Computed values

AlHCl adsorbed on Al/Cu-terminated η2-CuAl(001) (axes b < c < a) by RPBE//rev-vdW-DF2 (remark: the same calculation in rev-vdW-DF2 missed its lab check) → formation energy referenced to solid aluminum and HCl gas -1.57 eV
interstitial F in amorphous InGaZnO₄ (cooling rate of 270 × 10¹² K/s), site where it relaxes to a fluoride ion in charge state -1, F coordinated to two In atoms at 2.09 and 2.26 Å, E_F at the CBM, relative to ½F₂ by r²SCAN (remark: a learned potential made the glass; not checked against measurements; one site in one model) → charged-state formation energy (q = -1) -3.92 eV
interstitial H near the Si₃N₄/GaN(11̄00) interface, 2.2 Å into the GaN from interface 2, bonded to 1 N at charge +1, bonded to 3 Ga at charge -1, Fermi level at the VBM of GaN, against H2 molecules by HISS (remark: one site in one model; its rebonding leaves an atom further out short of a bond; not checked against measurements) → ΔH_f (q = +1) -1.75 eV
Ru/Si-terminated CsCl-type RuSi(110) precovered with 14.4 Si per nm², with SiH₃SiH₂ adsorbed, 0.97 nm² surface supercell by rev-vdW-DF2 (remark: this method missed its lab check on clean surfaces; the surface itself rearranges) → ΔE_form (ref. SiH₄(g) and H₂(g)) -0.48 eV